| crystal | system | theory | remark | base-10 logarithm of the per-site rate (s⁻¹, per free site) of barrier crossing from the gas at 1 Torr and 400 °C |
|---|---|---|---|---|
| α-cristobalite SiO2(101) with 4.9 single Si-OH groups per nm² | reaction O-Zr(MeCp)2(OMe)* + O3 → O-Zr(MeCp)(OMe)(MeCpO3)* (oxidant's insertion; following O-H* + Zr(MeCp)2Me(OMe) → O-Zr(MeCp)2(OMe)* + CH4; the grafted Zr is bonded to one O of the surface), 1.63 nm² cell | transition-state theory on rev-vdW-DF2//r²SCAN+rVV10 | not checked against measurements; one determinant describes ozone poorly; this method's largest rise lies between other states | 4.7 |